{"formula": "AlBi₂ScO₆", "sg": "#148", "xc": "PBEsol", "lowest zone-center optical phonon frequency (negative if imaginary) [cm⁻¹]": 95.33, "mean clamped-ion dielectric constant": 6.521, "zero-frequency electronic refractive index (directional average)": 2.554, "signed birefringence (nε − nω)": -0.169}
{"formula": "beta-trisilicon tetranitride", "case": "-2% uniaxial strain along [1-100]", "xc": "GFN1-xTB (tight binding)", "lowest zone-center optical phonon frequency (negative if imaginary) [cm⁻¹]": 140.7}
{"formula": "NaTiNCl", "sg": "R3m", "xc": "PET-OMat-S (machine-learned potential)", "lowest zone-center optical phonon frequency (negative if imaginary) [cm⁻¹]": 103.3}
{"formula": "As3Sb", "sg": "Pm", "xc": "PET-OMAD-S (machine-learned potential)", "lowest zone-center optical phonon frequency (negative if imaginary) [cm⁻¹]": 74.60}
{"formula": "zinc-blende Si₀.₅Ge₀.₅", "case": "+1% uniaxial strain along [111]", "xc": "LDA", "lowest zone-center optical phonon frequency (negative if imaginary) [cm⁻¹]": 410.8}
{"formula": "WSnO₅", "sg": "#26", "case": "+2% uniaxial strain along [001]", "xc": "r²SCAN", "lowest zone-center optical phonon frequency (negative if imaginary) [cm⁻¹]": 38.84, "mean clamped-ion dielectric constant": 3.534, "zero-frequency electronic refractive index (directional average)": 1.880}
{"formula": "CoMgO₂", "sg": "#156", "xc": "rigid-ion Morse (force field)", "remark": "not the ground state", "lowest zone-center optical phonon frequency (negative if imaginary) [cm⁻¹]": 136.0}
{"formula": "Ni₂LuSi₂", "sg": "#139", "case": "-2% biaxial strain in the (001) plane", "xc": "PET-MAD-S 1.6 (machine-learned potential)", "lowest zone-center optical phonon frequency (negative if imaginary) [cm⁻¹]": 133.7}